Computed values

r2SCAN predicts that monoclinic MgHf4Nb6Sn4C8 (space group P2/m, No. 10) has a shear modulus G of 77 GPa and a Young's modulus of 195 GPa. r2SCAN predicts that trigonal AcZr2N3 (space group P-3m1, No. 164) has a shear modulus G of 133 GPa and a Young's modulus of 323 GPa. PBEsol predicts that triclinic Cu15BeB16PSe31 (space group P1, No. 1) has a shear modulus G of 55 GPa and a Young's modulus of 139 GPa. r2SCAN predicts that Yb6Nb13C18 (space group R-3) has a shear modulus G of 165 GPa and a Young's modulus of 401 GPa. r2SCAN predicts that monoclinic Ti2BC (space group C2/m, No. 12) has a shear modulus G of 166 GPa and a Young's modulus of 393 GPa. r2SCAN predicts that cubic WIrAl (space group F-43m, No. 216) has a shear modulus G of 97 GPa and a Young's modulus of 254 GPa. r2SCAN gives tetragonal ScW2Mo (space group P4/nmm, No. 129) a shear modulus G of 83 GPa and a Young's modulus of 211 GPa. r2SCAN predicts that LiCuZnTe2 (space group R3m) has a shear modulus G of 26 GPa and a Young's modulus of 67 GPa. r2SCAN predicts that monoclinic K2Ti2O5 (space group C2/m, No. 12) has a shear modulus G of 16 GPa and a Young's modulus of 45 GPa. r²SCAN+U predicts that orthorhombic MgNbWO6 (space group P2_12_12, No. 18) has a shear modulus G of 79 GPa and a Young's modulus of 203 GPa. r²SCAN+rVV10 gives CsK5Mg6F18 (space group P4/mmm) a shear modulus G of 51 GPa and a Young's modulus of 127 GPa. PBEsol predicts that hexagonal Sc2Mo2AlC2Cl (space group P6_3/mmc, No. 194) has a shear modulus G of 89 GPa and a Young's modulus of 223 GPa. r²SCAN+rVV10 predicts that Sr2Mg4SbAs3 (space group P-3m1) has a shear modulus G of 37 GPa and a Young's modulus of 89 GPa. r²SCAN+rVV10 gives trigonal InIrTeS3 (space group P3m1, No. 156) a shear modulus G of 22 GPa and a Young's modulus of 58 GPa. r²SCAN+rVV10 gives cubic In3GaBi4 (space group P-43m, No. 215) a shear modulus G of 8 GPa and a Young's modulus of 21 GPa. r2SCAN gives orthorhombic SrLa2Rh4As4 (space group Pmmm, No. 47) a shear modulus G of 47 GPa and a Young's modulus of 122 GPa. r2SCAN gives orthorhombic GdBeScO4 (space group Pnma, No. 62) a shear modulus G of 72 GPa and a Young's modulus of 190 GPa. r2SCAN gives triclinic Ca3(PO4)2 (space group P-1, No. 2) a shear modulus G of 36 GPa and a Young's modulus of 93 GPa. In the lab, Ca3(PO4)2 (hexagonal, R3c) shows a Young's modulus of 100 GPa (ceramic). r2SCAN predicts that Ag2Hg2PdF18 (space group P-3) has a shear modulus G of 5 GPa and a Young's modulus of 13 GPa. r²SCAN+U+rVV10 gives trigonal Ni2SnRe2TeO14 (space group P3, No. 143) a shear modulus G of 35 GPa and a Young's modulus of 89 GPa. r2SCAN gives monoclinic Pd3Au7 (space group C2/m, No. 12) a shear modulus G of 31 GPa and a Young's modulus of 87 GPa. r2SCAN gives hexagonal CrHf2N4 (space group P6_3/mmc, No. 194) a shear modulus G of 94 GPa and a Young's modulus of 246 GPa. r2SCAN gives La2Ce3N6 (space group C2/m) a shear modulus G of 42 GPa and a Young's modulus of 111 GPa. r²SCAN+rVV10 predicts that orthorhombic CuInHfSe3 (space group Cmcm, No. 63) has a shear modulus G of 26 GPa and a Young's modulus of 66 GPa.